r2SCAN+U gives Ti6IrNbO16 (space group C2) a volume of 10.7 Å³ per atom.
DFT-PBEsol predicts that MgCu2Si2 (space group I4/mmm) has a volume of 14.8 Å³ per atom.
DFT-r2SCAN gives Y2Pd5Ga3 (space group Cmc21) a volume of 17.4 Å³ per atom.
DFT-r2SCAN gives LiCuFeSnS4 (space group I-4) a volume of 20.5 Å³ per atom.
r2SCAN+rVV10 gives ordered Sn0.25Ge0.75Te (space group R3m) a volume of 28.8 Å³ per atom.
DFT-r2SCAN gives BaNb3VO6 (space group P4mm) a volume of 12.8 Å³ per atom.
r2SCAN+U predicts that Fe3O2F4 (space group P42/mnm) has a volume of 11.3 Å³ per atom.
r2SCAN+rVV10 predicts that PbNb2O6 (space group R3m) (no spin) has a volume of 14.0 Å³ per atom.